Computed values

r2SCAN meta-GGA run on ZrCrB4 (space group Pbam, no. 55) finished: partial DOS of Zr 4d states at E_F per eV and Zr atom = 0.42, partial DOS of Cr 3d states at E_F per eV and Cr atom = 0.99, partial DOS of B 2p states at E_F per eV and B atom = 0.085
HSE06 hybrid DFT run on BaMgCdAs2 (space group P3m1, no. 156) finished: theoretical E_gap = 1.31 eV